{"formula": "BaIr2O5", "sg": "P-1, No. 2", "xc": "r²SCAN", "volume [Å³ per atom]": 13.2}
{"formula": "CuNiGaS3", "sg": "C2221", "xc": "r²SCAN", "volume [Å³ per atom]": 18.1}
{"formula": "AlLa2N5W", "sg": "C2/m, No. 12", "xc": "r²SCAN", "volume [Å³ per atom]": 16.4}
{"formula": "O6TaTi2", "sg": "C2/m, No. 12", "xc": "r2SCAN+U", "volume [Å³ per atom]": 10.7}